The reaction Ru(PhEt)(Et-chd) → Ru(PhEt)* + Et-chd (Ru(PhEt)(Et-chd) = (1-ethyl-1,4-cyclohexadiene)(ethylbenzene)ruthenium) on non-crystalline SiO2 with an areal fluorine density of 4.1 atoms nm⁻² (surface cell area 1.45 nm², p = 10 Pa) was studied in transition-state theory on HSE06-D3(BJ)//r²SCAN+rVV10 (remark: r2SCAN+rVV10 missed its lab check on sticking probabilities; a higher saddle may lie on the way; a lower path may exist; a structure isn't fully relaxed; an unconfirmed saddle; an upper limit; one patch of a glass that a learned potential made; the slab has a lower form), where its log10 of the reaction probability per surface collision at 250 °C equals -24.3.

The reaction Mo(CO)6 → MoC6O6* (in which its C bonds to the surface's N) on bare TiN(100) (1.16 nm² cell) was studied in RPBE//r²SCAN+rVV10 (remark: not checked against measurements), where its reaction energy before product desorption, relative to the separated reactants equals 0.98 eV.

The reaction O-H* + Hf(NEtMe)4 → O-Hf(NEtMe)3* + HNEtMe (Hf(NEtMe)4 = tetrakis(ethylmethylamido)hafnium) at a full inhibitor layer of bis(dimethylamino)dimethylsilane (bound by SiMe2(NMe2)2 + H* → SiC4H12N* + C2H7N; 1.7 per nm²) on OH-terminated amorphous HfO2 (6.7 OH nm⁻²) (surface cell area 1.19 nm², p = 10 Pa) was studied in transition-state theory on HSE06-D3(BJ)//r²SCAN+rVV10 (remark: not checked against measurements; a surface atom is drawn up, over an unknown barrier; an unconfirmed saddle; one patch of a glass that a learned potential made; with estimated vibrations), where its log10[k(250 °C)/s⁻¹] for the adsorbed precursor state reacting equals -6.1, its log10(k_rev/s⁻¹) at 250 °C equals 3.5 and its log10 of the reaction probability per surface collision at 250 °C equals -16.6.

Within r²SCAN+rVV10, the reaction Mo(cht)(CO)3 → Mo(cht)(CO)2* + CO* (Mo(cht)(CO)3 = tricarbonyl(cycloheptatriene)molybdenum) at a full inhibitor layer of butanal (bound by butanal → C4H7O* + ½ H2; 4.0 per nm²), less one molecule per cell, on bare W(110) slab (in-plane cell area 1.48 nm²) (remark: not checked against measurements; a higher saddle may lie on the way; from a constrained structure, not a true saddle; the inhibitors move aside, over an unknown barrier) is found to have a transition-state level, with the zero of energy at the separated reactants of -2.65 eV, a ΔE‡ (from the adsorbed state) of 0.55 eV and an inhibitor-induced shift in transition-state energy (inhibited minus uninhibited surface, each at its best site) of 3.43 eV.

Within r²SCAN+rVV10, the reaction [C6H6O3P]* + Ru(tmm)(CO)3 → [C6H6O3P]Ru(tmm)(CO)2* + CO (Ru(tmm)(CO)3 = tricarbonyl(trimethylenemethane)ruthenium) at a full inhibitor layer of phenylphosphonic acid (bound by PhPO3H2 → PC6H6O3* + ½ H2; 1.9 per nm²) on bare Ru(0001) slab (in-plane cell area 1.57 nm²) (remark: not checked against measurements) is found to have a reaction energy before product desorption, relative to the separated reactants of 0.60 eV and a net reaction energy with reactants and products at infinite separation of 0.96 eV.

The reaction HfCp(NMe2)3 → C11H22HfN3* + H* (by C-H scission; HfCp(NMe2)3 = (cyclopentadienyl)tris(dimethylamido)hafnium) at a full inhibitor layer of (dimethylamino)dimethyl(octyl)silane (bound by SiMe2(nOct)(NMe2) → SiC12H28N* + ½ H2; 1.3 per nm²) on bare Cu(111) slab (surface cell area 1.48 nm², p = 10 Pa) was studied in transition-state theory on rev-vdW-DF2//r²SCAN+rVV10 (remark: not checked against measurements; the inhibitors move aside, over an unknown barrier; with estimated vibrations), where its Ea(from adsorbed state, 250 °C) in the Arrhenius rate law equals 1.33 eV, its log10[k(250 °C)/s⁻¹] for the adsorbed precursor state reacting equals -0.1 and its log10 of the reaction probability per surface collision at 250 °C equals -13.7.

The reaction Al(iBu)3 → Al(iBu)2* + iBu* (Al(iBu)3 = triisobutylaluminium) at a full inhibitor layer of aniline (bound by aniline → C6H6N* + ½ H2; 2.6 per nm²), less one molecule per cell, on bare Mo(110) (1.54 nm² cell) was studied in r²SCAN+rVV10, where its dTS(Al–C), reacting atoms equals 2.60 angstrom, its dTS(Al–Mo), reacting atoms equals 2.97 angstrom and its dTS(C–Mo), reacting atoms equals 2.34 angstrom.